First-principles data

r2SCAN gives InPt2Si2 (#12) a real part of the dielectric constant at a wavelength of 633 nm of 10 and a dielectric loss factor ε″ at 633 nm wavelength of 19.